SevenNet-l3i5 (machine-learned potential) gives Al1 In1 O3 [R3] a volume of 11 Å³ per atom.

DFT (PBE) gives Cd1 Pb6 Se2 Te5 [R3m] a theoretical smallest direct gap of 1.060 eV.

MACE-MPA-0 (machine-learned potential) gives Hf1 N4 Nb2 V1 [Pmm2] a lowest optical phonon at the zone centre (negative if imaginary) of 99.81 cm⁻¹.

DFT (r2SCAN) gives Cd2 S1 Se1 [I2₁2₁2₁] ((001) biaxial strain, ε = -2%) a theoretical band gap of 1.2 eV.

PBE+D3(BJ) predicts that S1 Se7 Ti1 Zr3 [P3m1] has a volume of 23 Å³ per atom.

PBEsol+D3(BJ) gives alpha-SnCN₂H₅I₃ [Amm2] (uniaxial strain ε = -1.5% along [010]) an electron effective mass of 0.25 electron masses.

DFT (PBEsol) predicts that Cu1 F4 P1 [Cmmm] (at 12 GPa) has a magnetic moment of 0.0 μB per atom.

HSE06@PBE predicts that Mg1 Pb1 Se2 [P3m1] has a theoretical band gap of 1.3 eV.

SevenNet-l3i5 (machine-learned potential) predicts that Ga1 N2 Sc1 [P3m1] has a formation energy of -1.0 eV per atom.

DFT (PBE) predicts that Hg1 Ni3 O4 [Pm-3n] has a volume of 11 Å³ per atom.

rSCAN predicts that InScGaAlO6 [R3] (+1.5% uniaxial strain along [0001]) has an electron effective mass of 0.36 electron masses.

DFT (r2SCAN) predicts that Ge1 Ir1 Pd1 Si1 [Pm] (remark: doubtful: it includes the strain energy of another functional's geometry) has a formation energy of -0.5 eV per atom.

DFT-LDA predicts that Ga1 In1 O3 [R3c] ((11-20) biaxial strain, ε = -1.6%) has an energy relative to the unstrained cell of 5.344 meV/atom and a mean in-plane stress, positive in tension of -5.046 GPa.

DFT (PBEsol) gives Li4NbO4 [I4/m] (+1.5% uniaxial strain along [100]) a lattice constant c of 3.254 Å, a density of 3.212 g/cm³, a mean distance to the nearest neighbour of 1.928 Å, a shortest distance from Nb to its first shell of neighbours of 1.936 Å, a longest distance from Nb to its first shell of neighbours of 1.938 Å and a mean transverse strain of -0.495 %.

rVV10 gives C1 Ge2 Pb1 Si2 [P3m1] ((0001) biaxial strain, ε = -1.6%) a strain normal to the (0001) plane of 0.948 %.

DFT (r2SCAN) gives Co3 Ni1 Si4 [R3] ((0001) biaxial strain, ε = -1.5%) a density of states within about 0.2 eV of the Fermi level of 0.392 states/eV per atom.